We ran DFT-PBEsol on orthorhombic NaLi₂Sc₆Nb₃N₁₂ in Fmm2 (remark: doubtful) and found that its hole conductivity effective mass (directional harmonic mean) is 1.165 mₑ. We ran DFT-PBEsol on Ca3PBrCl2 in P4/mmm and found that its hole conductivity effective mass (directional harmonic mean) is 0.398 mₑ, its Voigt–Reuss–Hill shear modulus is 27.68 GPa, its VRH Young's modulus is 68.17 GPa, its maximum zone-centre phonon frequency ω_max of the modelled cell is 284.8 cm⁻¹, its ΔE_mix vs. Pm-3m Ca₃PBr₃ and Pm-3m Ca₃PCl₃ is 4.277 meV atom⁻¹ and its VRH Poisson's ratio is 0.232. When monoclinic ordered Sr₀.₅Ca₀.₅I₂ in P2/m is calculated with rVV10, the hole conductivity effective mass (directional harmonic mean) is 0.624 mₑ. We ran DFT (r2SCAN) on triclinic ordered In₀.₂₅Al₀.₇₅Sb in P1 and found that its hole conductivity effective mass (directional harmonic mean) is 0.180 mₑ. When cubic LiZrRhPb in F-43m is calculated with DFT (r2SCAN) (remark: doubtful), the hole conductivity effective mass (directional harmonic mean) is 0.579 mₑ. When Ba2CdSb2 in Cmc21 is calculated with DFT-PBEsol, the hole conductivity effective mass (directional harmonic mean) is 0.227 mₑ, the Voigt–Reuss–Hill shear modulus is 17.74 GPa, the VRH Young's modulus is 45.10 GPa, the VRH Poisson's ratio is 0.271 and the longitudinal wave velocity of the polycrystalline aggregate is 3.145 km/s. We ran DFT-PBEsol on orthorhombic Mg₄Zn₄SeTe₇ in Pmm2 and found that its hole conductivity effective mass (directional harmonic mean) is 0.296 mₑ, its Voigt–Reuss–Hill shear modulus is 16.45 GPa, its VRH Young's modulus is 43.82 GPa, its maximum zone-centre phonon frequency ω_max of the modelled cell is 302.6 cm⁻¹, its ΔE_mix vs. Pmm2 Mg₈SeTe₇ and Pmm2 Zn₈SeTe₇ is 19.00 meV atom⁻¹ and its VRH Poisson's ratio is 0.332. When SrCaMgP2 in Cmc21 is calculated with DFT-PBEsol, the hole conductivity effective mass (directional harmonic mean) is 0.433 mₑ, the Voigt–Reuss–Hill shear modulus is 32.00 GPa, the VRH Young's modulus is 78.57 GPa, the VRH Poisson's ratio is 0.228 and the longitudinal wave velocity of the polycrystalline aggregate is 5.557 km/s. When Cs2KRbTeSe5 in Cm is calculated with SCAN, the hole conductivity effective mass (directional harmonic mean) is 2.181 mₑ. When Th2Tl2Au2Se5S in Amm2 is calculated with DFT-PBEsol, the hole conductivity effective mass (directional harmonic mean) is 0.574 mₑ, the median of the optical transition energies is 3.837 eV and the ΔE_mix vs. Cmcm ThTlAuSe₃ and Cmcm ThTlAuS₃ is 0.572 meV atom⁻¹. We ran DFT (LDA) on rhombohedral PbZnTe₂ in R3m and found that its hole conductivity effective mass (directional harmonic mean) is 0.419 mₑ. We ran SCAN on Sr4CaBi2O2 in P4/mmm and found that its hole conductivity effective mass (directional harmonic mean) is 0.181 mₑ and its ΔE_mix vs. P4/mmm Sr₅Bi₂O₂ and P4/mmm Ca₅Bi₂O₂ is -13.16 meV atom⁻¹.